| Crystal | Case | Method | Remark | QCC C_Q for Zn-67 [MHz] |
|---|---|---|---|---|
| amorphous InGaZnO4 (a-InGaZnO4) | Zn atom (bonded to 4 O at 1.94 to 2.06 Å), no defects, quench #4 | r2SCAN with semicore states | such values missed their lab check; a learned potential made the glass | 19.9 |